Calculated properties

| crystal | space group | theory | atomic volume [Å^3/atom] |
|---|---|---|---|
| C2 Hf8 N8 Sr1 | P2/m | r²SCAN | 13 |